crystal; case; functional; remark; length of the new Cl-Al bond in the product [Å]
amorphous Al₂O₃ bearing 7.2 fluorine atoms per square nanometer; reaction F* + HfCl4 → Cl* + HfFCl3, supercell area of 1.11 nm²; r²SCAN+rVV10; "one patch of a glass that a learned potential made; other bonds change too; the slab has a lower form"; 2.11
α-AlF₃(011̄2) with an added AlF₃ monomer; ligand transfer F* + AlCl2(CH3) → Cl* + AlFCl(CH3), which hands Cl to the added Al atom (originally bonded to 5 F), cell area 1.92 nm²; r²SCAN+rVV10; -; 2.34
amorphous AlOF; ligand transfer F* + HCl → Cl* + HF, which hands Cl to a top Al atom (originally bonded to 4 F and 2 O), 1.39 nm² cell; r²SCAN+rVV10; "one site of one small amorphous model; the starting site has a lower form"; 2.60